Computed values

Compound & Space group & Case & Theory & Remark & Result \\
\hline
HgMg$_{3}$S$_{3}$Te & No. 8 & - & PBE+D3 & - & average electron effective mass 0.17 m0 \\
chalcopyrite CuInSe2 & I-42d & +2.25% uniaxial strain along [110] & PBEsol+D3(BJ) & - & E$_{strain}$ 2.103 meV atom⁻¹; axial stress under uniaxial loading (tensile positive) 1.363 GPa \\
CaGa$_{2}$P$_{2}$ & No. 194 & - & PET-OMAD-S (machine-learned potential) & - & K$_{0}$ 66 GPa \\
CuScBr4 & C2/m & - & PBE+D3(BJ) & - & volumetric mass density 4.553 g/cm3; ⟨d$_{NN}$⟩ 2.631 Å; cell length a 12.65 Å; b-axis length 3.789 Å; unit-cell parameter c 6.570 Å; conventional unit cell angle β 97.45 ° \\
GaInN2 & P4/mmm & - & PET-OMat-S (machine-learned potential) & - & Voigt–Reuss–Hill shear modulus 106.6 GPa; Young's modulus (Voigt–Reuss–Hill average) 265.1 GPa; elastic tensor component C$_{11}$ 338.9 GPa; elastic tensor component C$_{12}$ 50.53 GPa; elastic tensor component C$_{13}$ 125.8 GPa; elastic tensor component C$_{33}$ 266.5 GPa \\
Mn$_{2}$NiPd & No. 47 & on the lattice of Mn2PtPd & DFT-PBE & - & ⟨d$_{NN}$⟩ 2.673 Å; mean distance d$_{avg}$ of the 12 nearest atoms from the Ni site 2.719 Å \\
MoNb$_{5}$CN$_{5}$ & No. 156 & at 8 GPa & PET-OMat-S (machine-learned potential) & - & mean atomic volume 10.8 Å^3/atom \\
scheelite-type thorium germanate & - & +0.75% biaxial strain in the (001) plane & DFT-PBEsol & - & ε$_{s}$ 20.1 \\
Mo2 S1 Se1 Te2 & P3m1, #156 & (0001) plane strained biaxially by -1% & rev-vdW-DF2 & - & E$_{strain}$ 2.677 meV atom⁻¹; average in-plane stress (tensile positive) -1.939 GPa \\
Sb$_{2}$Ge$_{3}$O$_{9}$ & - & isolated sheet, +1.5% uniaxial strain in its plane, at right angles to a shortest lattice vector, other dimensions held & DFT-r2SCAN & - & valence band maximum below the vacuum level 6.70 eV \\
GeC$_{5}$ & No. 156 & +2.4% biaxial strain in the (0001) plane & GW (G₀W₀@PBE) & - & computed VBM–CBM gap 2.18 eV \\
LaCu$_{2}$Si$_{2}$ & No. 139 & - & DFT-r2SCAN & without LO-TO splitting & highest-frequency Γ mode without LO–TO splitting 367 cm⁻¹ \\
WC-type tungsten mononitride & - & - & DFT-PBE & - & electronic density of states near the Fermi level (within about 0.2 eV) 0.520 states/eV per atom; ⟨v$_{F}$⟩ 6.963 10⁵ m/s \\
Fe2Si3 & P-4c2 & - & PET-OMAD-S (machine-learned potential) & - & mean atomic volume 11.7 Å^3/atom \\
Sr$_{2}$HfSnN$_{4}$ & No. 12 & - & SevenNet-l3i5 (machine-learned potential) & without LO-TO splitting & highest-frequency Γ mode without LO–TO splitting 563 cm⁻¹ \\
Al$_{6}$Te$_{2}$Se$_{3}$S & No. 8 & - & HSE06@PBE & - & computed VBM–CBM gap 1.79 eV \\
Ni$_{3}$Cu$_{2}$Al$_{5}$ & No. 123 & +1.5% uniaxial strain along [110] & DFT-PBEsol & - & axial stress under uniaxial loading (tensile positive) 2.548 GPa \\
NbW$_{2}$CN$_{2}$ & No. 187 & - & DFT (LDA) & - & mean atomic volume 10.2 Å^3/atom \\
Pb$_{2}$SnGeS$_{6}$ & No. 38 & - & DFT-PBEsol & - & enthalpy of formation -0.37 eV/atom \\
Sn$_{4}$S$_{5}$Se$_{3}$ & - & isolated sheet, -0.5% uniaxial strain in its plane, at right angles to a shortest lattice vector & PW91 & doubtful & electron affinity (EA) 5.11 eV \\
AlB2-type HfB2 & P6/mmm & - & DFT (LDA) & - & electronic density of states near the Fermi level (within about 0.2 eV) 0.099 states/eV per atom \\
Ti$_{3}$Ta$_{3}$Al$_{2}$C$_{4}$ & No. 156 & - & TPSS & - & electronic density of states near the Fermi level (within about 0.4 eV) 0.313 states/eV per atom \\
rutile stannic oxide & No. 136 & +3% biaxial strain in the (001) plane & rigid-ion Morse (force field) & - & E$_{strain}$ 25.75 meV atom⁻¹; average in-plane stress (tensile positive) 10.94 GPa \\
Cu$_{2}$ScAlO$_{4}$ & No. 10 & - & DFT-PBE & without LO-TO splitting & highest-frequency Γ mode without LO–TO splitting 693 cm⁻¹ \\
GdZn$_{2}$Ge & No. 62 & - & PBE+U & - & net magnetization 0.00 μB/atom \\
Ta$_{2}$TiC$_{3}$ & No. 12 & -4.5% uniaxial strain along [100] & DFT-PBE & - & mean atomic volume 10.6 Å^3/atom \\
B$_{4}$N$_{3}$P & No. 187 & - & GFN1-xTB (tight binding) & doubtful: it relaxed to a cell whose proportions differ from the given one's by over 8% & mean atomic volume 10.5 Å^3/atom \\
ScGe2SbTe5 & P3m1 & - & DFT-HSE06 & - & computed E$_{g}$ (direct) 0.634 eV \\
Li2CoSnS4 & Fmm2 & - & SCAN & doubtful: it includes the strain energy of another functional's geometry & enthalpy of formation -0.92 eV/atom \\
ZnSnPAs & No. 24 & +0.75% uniaxial strain along [001] & DFT-PBEsol & - & cell length a 5.695 Å; b-axis length 5.724 Å; unit-cell parameter c 11.60 Å; volumetric mass density 5.092 g/cm3; ⟨d$_{NN}$⟩ 2.430 Å; distance from arsenic to the closest atom in its first coordination shell 2.451 Å \\
NiCu$_{2}$Ag & No. 123 & - & PET-OMat-S (machine-learned potential) & - & elastic tensor component C$_{44}$ 77.37 GPa; Poisson's ratio (Voigt–Reuss–Hill average) 0.350; v$_{L}$ (polycrystal) 4.668 km/s; shear sound speed (polycrystalline) 2.241 km/s; Debye temperature from elastic constants 319.3 K \\
silver antimony sulfide & No. 166 & - & PBE+D3(BJ) & without LO-TO splitting & highest-frequency Γ mode without LO–TO splitting 250 cm⁻¹ \\